β-CsBiS2 [P21/c], (101) surface by r²SCAN+rVV10 -> E_surf 0.33 J/m2
Fe3Co4Al [P4/mmm] by r2SCAN meta-GGA -> incompressibility 203 GPa
AlCuFe [P4/nmm, No. 129], (103) slab by r2SCAN meta-GGA -> E_vac − E_F 4.75 eV
Ti5Ga3 [I4/mcm] by r2SCAN meta-GGA -> largest local moment 0.81 μB, magnetization 0.36 T, spin polarization ratio at the Fermi energy (absolute value) 12 %, energy gain of the FM state over the most stable alternative spin configuration 10 meV per magnetic atom